Computed values

La2Rh4P3 (I-4m2) | r²SCAN | elongation of the equilibrium shape: 1 | flatness of the equilibrium shape: 1.066 | mean surface energy of the equilibrium shape: 1.30 J/m² | formation energy of a 5 nm particle: -1.053 eV per atom | sphericity of the equilibrium shape: 0.92
trigonal PbSb4Te7 (P-3m1) | HSE06 | calculated band gap: 0.35 eV
Y18AgCu5Si6S42 (R3) | r²SCANh | calculated band gap with spin-orbit coupling: 2.68 eV | density: 4.06 g/cm³ | energy above competing phases: 2 meV/atom
triclinic ZrBe8Sn7As12P4 (P1), (0 1 -1) surface plane | r²SCAN (remark: may be polar) | surface energy: 0.95 J/m2
orthorhombic Ag2GeTe2S (Cmc21) | r²SCAN+rVV10 | flatness of the equilibrium shape: 1.48 | share of the equilibrium shape on its main form of face: 33 % | mean surface energy of the equilibrium shape: 0.308 J/m²
monoclinic Zn2BeO3 (Cc) | r²SCAN+rVV10 | net magnetic moment: 0.00 μB/atom
tetragonal LiSn3 (I4/mmm) | r²SCAN+rVV10 | shear modulus: 7 GPa | Young's modulus: 21 GPa
Ti2MoAu (P4/mmm) | r²SCAN | calculated band gap: 0.00 eV
orthorhombic Rb2CuTaSe4 (Fddd) | r²SCAN+rVV10 | formation energy: -1.11 eV/atom
tetragonal NaYMg30O32 (P4/mmm) | r²SCAN | volume: 9.6 Å³/atom
rhombohedral Cu4BiP10 (R3m), (11-20) surface plane | r²SCAN | surface energy: 0.63 J/m2
Ca3Ni8In4 (P63mc) | r²SCAN+rVV10 | formation energy: -0.27 eV/atom